Calculations on the CdAs2(100)/SiC2N4(111) heterojunction with r2SCAN+rVV10 with HSE06 band edges yield a VBM of CdAs2 relative to SiC2N4 of 2.46 eV and a CBM of CdAs2 relative to SiC2N4 of -2.20 eV. Calculations on the ScVO4(100)/AgAlTe2(101) heterojunction with r2SCAN+rVV10 with HSE06 band edges yield a VBM of ScVO4 relative to AgAlTe2 of -3.53 eV and a CBM of ScVO4 relative to AgAlTe2 of -1.36 eV. With r2SCAN+rVV10 with HSE06 band edges, we obtain for R-3m Sr2NBr(10-14) on Fm-3m PbS(110) a VBM of Sr2NBr relative to PbS of -0.772 eV and a CBM of Sr2NBr relative to PbS of 1.66 eV. Calculations on the ErNiSb(110)/MgB7(011) heterojunction with r2SCAN+rVV10 with HSE06 band edges (remark: 4f levels left out) yield a VBM of ErNiSb relative to MgB7 of 0.762 eV and a CBM of ErNiSb relative to MgB7 of -0.994 eV.